DFT results

Crystal & System & Theory & Remark & Log10 of the zero-point-corrected reverse rate per second (at 125 °C) & Log10 of the zero-point-corrected reverse rate per second (at 400 °C) \\
\hline
Si dangling-bond defect of the Si_2O≡Si type near the interface of HfO₂ on Si(001) & 0.4 Å into the Si from interface 1, the upper (001) face of Si against HfO2, total charge 0, reaction: Si-H + H′2 → Si-H′ + HH′ & RPBE + transition-state theory with a kT/h prefactor & one path at one site in one model; the products have a lower arrangement; the same calculation in HSE06 missed its lab check & -10.1 & -0.4 \\
SiO2 on Si(001) & Si dangling bond (backed by three Si, a centre of the Pb family) near the interface, 0.9 Å into the Si from interface 1, total charge -1, reaction: Si-H + H in a bond of the channel → bare Si + H2 & HSE06 + transition-state theory with a kT/h prefactor & one path at one site in one model; the bonds that change differ from those named; this method missed its lab check & 6.8 & 9.5 \\
SiO₂ on Si₀.₅Ge₀.₅(001) coherently strained to Si & Si dangling bond (backed by two Si and one Ge, a centre of the Pb family) near the interface, 0.9 Å into the Si0.5Ge0.5 from interface 1, total charge 0, reaction: Si• + NH3 → Si-NH2 + H & r2SCAN+rVV10 + transition-state theory with a kT/h prefactor & one path at one site in one model; the bonds that change differ from those named; the released atom ends up bonded, not free; may include a change elsewhere in the stack; the products have a lower arrangement; not checked against measurements & 7.0 & 9.6 \\
O-vacancy defect near the interface of an amorphous HfO₂ film on amorphous SiO₂ & 1.3 Å into the amorphous HfO2 from interface 2, total charge 0, reaction: the O vacancy + H2 → 2 H on its cations & r2SCAN + transition-state theory with a kT/h prefactor & one path at one site in one model; not checked against measurements & -16.1 & -4.0 \\
Ge3≡Ge• dangling bond near the GeO₂/Ge(001) interface & 1.5 Å into the Ge from interface 2, total charge -1, reaction: Ge-H → H in one of that atom's back bonds & r2SCAN + transition-state theory with a kT/h prefactor & one path at one site in one model; not checked against measurements & 8.3 & 10.4 \\
SiO₂ on Si₀.₇₅Ge₀.₂₅(001) coherently strained to Si & Si dangling bond (backed by two Si and one Ge, a centre of the Pb family) near the interface, 0.9 Å into the Si0.75Ge0.25 from interface 1, total charge 0, reaction: Si-H + H2S → Si-SH + H2 & HSE06 + transition-state theory with a kT/h prefactor & one path at one site in one model; the products have a lower arrangement; not checked against measurements & -0.9 & 5.0 \\
a Ge dangling bond (backed by two Si and one Ge) near the interface of SiO2 on relaxed Si0.25Ge0.75(001) & 0.9 Å into the Si0.25Ge0.75 from interface 1, total charge 0, reaction: Ge-H + H′2 → Ge-H′ + HH′ & r2SCAN+rVV10 + transition-state theory with a kT/h prefactor & one path at one site in one model; the products have a lower arrangement; the same calculation in HSE06 missed its lab check & -14.3 & -2.9 \\